Computed values

* Mg2GaAl3O8 (space group R3m), neutral O vacancy (next to 3 Al and 1 Mg), 56-atom cell, from the pure elements: MACE-MPA-0+D3(BJ) (machine-learned potential) formation energy E_f 7.38 eV
* WAu5Pd2 (space group Fmmm): r2SCAN near-Fermi-level density of states (DOS, window half-width ≈ 0.4 eV) 0.622 states/eV per atom
* SrB2C2, thin (100)-oriented layer, approximately 8 Å in thickness, {110}-oriented with respect to the parent tetragonal axes: MGGAC calculated electronic band gap 1.10 eV
* La4AuBr5 (space group C2/m), I substituting for Br (site 2 of 3), 1 in 15: GAM (remark: doubtful: it includes the strain energy of another functional's geometry) substitution energy 0.48 eV
* CrPdP (space group P-62m), (10-10) surface, 16.4 Å film: PBEsol near-Fermi-level density of states (DOS, window half-width ≈ 0.2 eV) 0.422 states/eV per atom, spin polarization around the Fermi energy 52.37 %, largest atomic spin magnetic moment 3.173 μB
* (11-20) CuAl3 surface (space group R-3m), t_film = 5.6 Å: optB86b-vdW WF 4.36 eV
* Ca3Sb2S4Te2 (space group C2/m), neutral Te(Ca) center (site 2 of 2), 33-atom supercell, referenced to the pure elements: PET-OMAD-S+D3(BJ) (machine-learned potential) formation energy E_f 5.51 eV
* La3FeC3 (space group Cmcm), (001) surface, 8.2 Å film: HSE12s magnetization M 0.30 Bohr magnetons per atom